With MACE-MPA-0 (machine-learned potential), we obtain for MnFeCo3Ni3 [P4mm, tetragonal] an elastic stiffness coefficient c44 of 122.9 GPa, a polycrystalline Poisson's ratio ν (Hill average) of 0.285, a longitudinal sound velocity vl (polycrystalline) of 5.719 km/s, a S-wave velocity of the polycrystalline material of 3.136 km/s and a Debye temperature derived from elastic moduli of 464.1 K.

Calculations on Fe4Co5Ni [P4/mmm, tetragonal] with EAM (force field) yield an elastic stiffness coefficient c44 of 125.8 GPa and a polycrystalline Poisson's ratio ν (Hill average) of 0.350.

Calculations on Sn3C2Ge [P3m1] with PET-MAD-S 1.6 (machine-learned potential) yield an elastic stiffness coefficient c44 of 40.30 GPa, a polycrystalline Poisson's ratio ν (Hill average) of 0.280, a calculated Vickers hardness (empirical relation) of 6.911 GPa, a longitudinal sound velocity vl (polycrystalline) of 4.839 km/s, a S-wave velocity of the polycrystalline material of 2.675 km/s and a Debye temperature derived from elastic moduli of 329.2 K.

Calculations on Zr2TaNbN4 [P-6m2] with PET-OMat-S (machine-learned potential) yield an elastic stiffness coefficient c44 of 120.5 GPa.

With PET-OMat-S+D3(BJ) (machine-learned potential), we obtain for Li2ZrSO6 [R3, rhombohedral] an elastic stiffness coefficient c44 of 132.9 GPa, a polycrystalline Poisson's ratio ν (Hill average) of 0.227, a longitudinal sound velocity vl (polycrystalline) of 8.309 km/s, a S-wave velocity of the polycrystalline material of 4.936 km/s and a Debye temperature derived from elastic moduli of 776.6 K.

With PET-OMat-S (machine-learned potential), we obtain for Fe6PtAg [P4/mmm, tetragonal] (remark: doubtful: it relaxed to a cell whose proportions differ from the given one's by over 8%) an elastic stiffness coefficient c44 of 92.67 GPa, a polycrystalline Poisson's ratio ν (Hill average) of 0.340, a longitudinal sound velocity vl (polycrystalline) of 4.383 km/s, a S-wave velocity of the polycrystalline material of 2.159 km/s and a Debye temperature derived from elastic moduli of 305.6 K.

Calculations on LiCaZn2 [F-43m, cubic] with RPBE yield an elastic stiffness coefficient c44 of 18.59 GPa, a polycrystalline Poisson's ratio ν (Hill average) of 0.378, a longitudinal sound velocity vl (polycrystalline) of 4.274 km/s, a S-wave velocity of the polycrystalline material of 1.895 km/s and a Debye temperature derived from elastic moduli of 238.8 K.

Calculations on Ga3NPAs [P3m1, trigonal] with PET-OMAD-S (machine-learned potential) yield an elastic stiffness coefficient c44 of 39.22 GPa, a polycrystalline Poisson's ratio ν (Hill average) of 0.293, a calculated Vickers hardness (empirical relation) of 6.400 GPa, a longitudinal sound velocity vl (polycrystalline) of 5.323 km/s, a S-wave velocity of the polycrystalline material of 2.880 km/s and a Debye temperature derived from elastic moduli of 366.3 K.